First-principles data

LaAg4Zn2 (I4/mmm) was studied in r²SCAN, where its ab-plane electron-phonon resistivity at 300 K equals 26.70 uOhm cm, its phonon-limited resistivity along the c axis at 300 K equals 20.40 uOhm cm, its λ_ep equals 0.528 and its electron mean free path at 300 K equals 5.897 nm.

Within r²SCAN, Ag5AuCu2 intermetallic (I4/mmm) (remark: doubtful) is found to have an ab-plane electron-phonon resistivity at 300 K of 3.127 uOhm cm and a λ_ep of 0.189.

MoAgPt intermetallic (I4mm) was studied in r²SCAN, where its ab-plane electron-phonon resistivity at 300 K equals 21.85 uOhm cm, its phonon-limited resistivity along the c axis at 300 K equals 24.22 uOhm cm, its λ_ep equals 0.690 and its electron mean free path at 300 K equals 6.443 nm.

LaInAlGe2 (P3m1) (on the lattice of SrInAlGe2) was studied in r²SCAN, where its ab-plane electron-phonon resistivity at 300 K equals 45.67 uOhm cm, its phonon-limited resistivity along the c axis at 300 K equals 107.2 uOhm cm, its λ_ep equals 0.693 and its electron mean free path at 300 K equals 3.516 nm.

Within r²SCAN, SrPtAs (strontium platinum arsenide) (P6_3/mmc) (remark: doubtful) is found to have an ab-plane electron-phonon resistivity at 300 K of 36.16 uOhm cm, a phonon-limited resistivity along the c axis at 300 K of 538.5 uOhm cm, a λ_ep of 0.882 and an electron mean free path at 300 K of 2.953 nm.

Within r²SCAN, Ti2PdAgAl2 intermetallic (P-6m2) is found to have an ab-plane electron-phonon resistivity at 300 K of 106.7 uOhm cm, a phonon-limited resistivity along the c axis at 300 K of 19.89 uOhm cm, a λ_ep of 0.600 and an electron mean free path at 300 K of 2.546 nm.

Within r²SCAN, Hf2AlO (hafnium aluminum oxide) (P6_3/mmc) (at the lattice parameters of Ti2AlO) is found to have an ab-plane electron-phonon resistivity at 300 K of 25.16 uOhm cm, a phonon-limited resistivity along the c axis at 300 K of 52.64 uOhm cm, a λ_ep of 0.412 and an electron mean free path at 300 K of 5.793 nm.

Y3Sb2Te (P-3m1) was studied in r²SCAN, where its ab-plane electron-phonon resistivity at 300 K equals 20.65 uOhm cm, its phonon-limited resistivity along the c axis at 300 K equals 26.74 uOhm cm, its λ_ep equals 0.215 and its electron mean free path at 300 K equals 12.32 nm.